Simulation summary

monoclinic ScBaO2I (space group C2/c, monoclinic), tellurium substituting for iodine (Te_I), 1-in-6 replacement
functional: PBEsol
lattice constant a: 6.028 Å
lattice constant b: 13.86 Å
lattice constant c: 5.631 Å
mean distance from the doped site to its 21 nearest neighbours: 3.966 Å
change in volume per atom: 0.293 %

monoclinic Ga4InAlAs6(010) surface (space group Cm, monoclinic), 6.1 Å slab
functional: HSE06@PBE
ionization potential: 5.49 eV

cubic AuIrMo6 (space group Pm-3, cubic), lithium substituting for gold (Li_Au), 1-in-4 replacement
functional: PBE
lattice constant a: 5.003 Å
mean distance from the doped site to its 12 nearest neighbours: 2.739 Å
change in volume per atom: -1.264 %

Ge3Si3N8 (space group P-6), Sb substituting for Ge, 16.7% Sb
functional: mBJ
net spin moment of the cell: 1 μB
largest spin moment on one atom: 0.198 μB

tetragonal LiCsBrCl (space group P4/nmm, tetragonal)
functional: revPBE+D3(BJ)
shear modulus (Hill average): 7.50 GPa
Young's modulus (Hill average): 19.46 GPa
elastic constant C11: 26.03 GPa
elastic constant C12: 20.65 GPa
elastic constant C13: 4.29 GPa
elastic constant C33: 33.82 GPa

trigonal Mo2WTaN4 (space group P3m1, trigonal), neutral carbon in an interstitial position (C_i), supercell size: 32 atoms
functional: PBE
density of states within about 0.4 eV of the Fermi level: 0.337 states/eV per atom

rhombohedral NbTaLi2O6 (space group R3, rhombohedral)
functional: PET-OMAD-S (machine-learned potential)
elastic Debye temperature: 367.5 K

monoclinic TiWO4(001) surface (space group P2_1/c, monoclinic), 5.0 Å slab
functional: r²SCAN
ionization potential: 4.99 eV

δ′-NbN(10-10) surface, 7.7 Å slab
functional: PBE
work function: 3.61 eV
experimental value: NbN (phase not stated): work function = 3.92 eV

trigonal Ga2NAs(11-20) surface (space group P3m1, trigonal), 5.4 Å slab
functional: PBE
electron affinity: 4.55 eV

bcc Fe(111) surface, 4.1 Å slab
functional: PBE
remark: doubtful
density of states within about 0.2 eV of the Fermi level: 1.025 states/eV per atom

tetragonal Au3Ti(100) surface (space group I4/mmm, tetragonal), 6.4 Å slab
functional: PBE
density of states within about 0.2 eV of the Fermi level: 0.818 states/eV per atom
largest spin moment on one atom: 0.000 μB